## substitutional Zn at the Al site 2.2 Å below the Al/Ir-terminated IrAl(110) surface
rev-vdW-DF2 results
signed vertical distance of Zn above the clean slab's top atoms: -2.28 Å
off-centre displacement of the zinc atom: 0.03 Å
shortest d(Zn–Ir): 2.54 Å
shortest d(Zn–Al): 2.98 Å
Zn Bader charge: 0.52 e
maximum relaxation distance of any host atom: 0.03 Å

## Zn in place of one Cu atom 2.5 Å below the Cu(110) surface
rev-vdW-DF2 results
signed vertical distance of Zn above the clean slab's top atoms: -2.47 Å
off-centre displacement of the zinc atom: 0.01 Å
shortest d(Zn–Cu): 2.50 Å
Zn Bader charge: 0.24 e
maximum relaxation distance of any host atom: 0.03 Å

## Zn_Si in PtSi(011) (Si termination, depth 3.1 Å), axes b < a < c
rev-vdW-DF2 results
signed vertical distance of Zn above the clean slab's top atoms: -3.04 Å
off-centre displacement of the zinc atom: 0.04 Å
shortest d(Zn–Pt): 2.50 Å
shortest d(Zn–Si): 2.85 Å
Zn Bader charge: 0.55 e
maximum relaxation distance of any host atom: 0.16 Å

## Si-terminated C54 TiSi2(111) slab with Zn substituted at one Si site 0.6 Å below the surface, axes a < b < c
rev-vdW-DF2 results
remark: the clean surface is partly reconstructed
signed vertical distance of Zn above the clean slab's top atoms: -0.38 Å
off-centre displacement of the zinc atom: 0.24 Å
shortest d(Zn–Si): 2.46 Å
shortest d(Zn–Ti): 2.59 Å
Zn Bader charge: -0.29 e
maximum relaxation distance of any host atom: 0.14 Å